Calculated properties

the reaction SiI3N(CH3)2* → SiI2N(CH3)2* + I* on Si-terminated NbSi2(10-12) / rev-vdW-DF2 (remark: this method missed its lab check; further bonds break past the saddle) / activation barrier from the adsorbed reactant 0.07 eV / energy of the transition state relative to the gas-phase reactant -1.02 eV
O3≡Si• dangling bond near the SiO2/Si(111) interface, 4.8 Å into the amorphous SiO2 from interface 2, total charge 0, reaction: Si• + H2 → Si-H + H / RPBE (remark: one path at one site in one model; the same calculation in HSE06 missed its lab check) / forward barrier 0.43 eV / reverse barrier 0.15 eV / reaction energy (final less initial state) 0.27 eV
amorphous Al2O3 with 7.2 OH per nm², reaction CHO2* + H* → H2 + CO2* at a full inhibitor layer of HCOOH (bound by HCOOH + OH* → CHO2* + H2O; 4.5 per nm²), 1.11 nm² cell / transition-state theory on rev-vdW-DF2//r2SCAN+rVV10 (remark: r2SCAN+rVV10 missed its lab check on layers' densities and losses; a product that is written as adsorbed lies loose; one patch of a glass that a learned potential made; other bonds change too; the initial surface has a lower form; the loss may only thin the layer; the slab has a lower form; with estimated vibrations) / log10 of the net rate per site in s⁻¹, ignoring competing reactions (150 °C) -8.9 / log10 of the net rate per site in s⁻¹, ignoring competing reactions (250 °C) -4.6 / log10 of the net rate per site in s⁻¹, ignoring competing reactions (350 °C) -1.7 / log10 of the net rate per site in s⁻¹, ignoring competing reactions (450 °C) 0.4
slab of Si(110) whose top-layer atoms are each capped with one H, etch step (*Si)(*SiH)SiF2 + H2O2(g) → (*Si)SiF2(OH) + *SiH(OH) (H2O2 breaking the Si-Si chain bond; once the site has reacted with 1 HF), in-plane cell area of 1.25 nm² / r2SCAN+rVV10 / change in the cell's outward dipole (after the step, with any gaseous product gone, from the surface before the step) 0.13 e Å
amorphous oxide with a metal composition of In:Ga:Zn = 2:1:1, In atom (bonded to 6 O; 3.86 Å from the defect) at an O vacancy (charge 0; the missing O was bonded to 3 In and 1 Ga; nearest metals In at 1.8 Å, Ga at 1.9 Å, In at 2.6 Å, In at 3.4 Å and In at 3.6 Å) / HSE06 on r2SCAN geometries (remark: such values missed their lab check, which had only other elements; a learned potential made the glass) / quadrupole coupling C_Q of ¹¹⁵In -210 MHz
bare Rh(111) surface, surface Rh atom (bonded to H and 9 Rh; level with the adsorbate-free surface's top heavy atom; one of 3 alike) beside reacted HCl (split into Cl (on Rh) and H (on Rh)), adsorbed at an areal density of 1.01/nm² / r2SCAN ΔSCF on r2SCAN+rVV10 geometries (remark: other products may be lower) / core-level Rh 3d5/2 binding energy (from the Fermi level, calibrated to one measured line) 306.80 eV / core-level Rh 3d5/2 binding-energy shift (relative to the substrate's own line) -0.42 eV / initial-state part of the Rh 3d5/2 shift (relative to the substrate's own line) -0.46 eV / final-state (screening) part of the Rh 3d5/2 shift (relative to the substrate's own line) 0.04 eV
amorphous oxide with a metal composition of In:Ga:Zn = 2:1:2, Ga atom (bonded to 5 O; 3.69 Å from the defect) at interstitial H (charge -1; as H on metal; nearest metals Zn at 1.5 Å, Zn at 1.9 Å, Zn at 2.3 Å, In at 2.7 Å and Zn at 3.3 Å) / LAK on r2SCAN geometries (remark: such values missed their lab check; a learned potential made the glass; usually not the lowest form at this charge; includes a lasting rearrangement of the glass) / quadrupole coupling C_Q of ⁷¹Ga -11.7 MHz
4H-SiC in P63mc, Ni on Si's site, 4H polytype, charge -2, spin 1, on the hexagonal site of Si, about C3v symmetry, nucleus: Ni with 4 C at 2.01 to 2.03 Å, part of the defect and with the most spin / DD-PBE0 on HSE06 geometries (remark: not checked against measurements) / quadrupole coupling eQVzz/h of ⁶¹Ni -46.9 MHz
adsorbed AlHF2 on Ru(0001) / detailed balance with unit sticking on RPBE//rev-vdW-DF2 (remark: the same calculation in rev-vdW-DF2 missed its lab check on binding energies) / log10 of the desorption rate constant in s⁻¹ (200 °C) -1.6 / log10 of the desorption rate constant in s⁻¹ (300 °C) 1.6 / log10 of the desorption rate constant in s⁻¹ (400 °C) 3.7
reaction Ni(acac)2* → Ni(acac)* + acac* on Si-terminated NiSi2(111), acac: acetylacetonate / r2SCAN+rVV10//rev-vdW-DF2 (remark: this method puts whole depositions too far uphill) / reaction energy (each species adsorbed separately) -1.32 eV
W (single atom) / free-standing 1L h-BN with one V_B / rev-vdW-DF2 on r2SCAN+rVV10 geometries (remark: not checked against measurements; assumes that the spin changes freely; leaving the opening costs more) / barrier to pass through the sheet from where it lands 1.24 eV
CdI2-type RhTe2, r²SCAN geometry / r2SCAN + spin-orbit coupling + Boltzmann transport with a constant mean free path (remark: the same calculation in r2SCAN missed its lab check; without dispersion, so weakly bound layers or chains may lie too far apart) / apparent carrier density from the size of the mean Hall coefficient at 295 K 3.42 ×10²² cm⁻³ / Hall mobility at 295 K per nm of mean free path 1.17 cm²/(V s)